PBEsol on HSE06 geometries gives Mg_{B}–C_{N} in h-BN (P63/mmc, hexagonal) (at the measured lattice, charge +1, spin 1/2, about Cs symmetry, nucleus: B with 3 N at 1.44 to 1.45 Å, 1.44 Å from the atom with the most spin, mean of 2 alike) an a_iso(¹¹B) of -6.81 MHz, an axial part b of the boron-11 hyperfine tensor (where A∥ = a + 2b) of 2.61 MHz, a ¹¹B quadrupolar coupling constant CQ of 3.39 MHz and a site spin magnetisation (Voronoi-cell integration) of 0.006 electrons. HSE06+D3(BJ) predicts that a Se vacancy with added N close to the interface between amorphous Al2O3 and the underlying monolayer WSe2 (within 1L WSe2, 1.6 Å away from interface no. 1) (remark: one site in one model; this method missed its lab check) has a 14N isotropic hyperfine interaction at the main spin-bearing atom, charge state 0 of 29.3 MHz.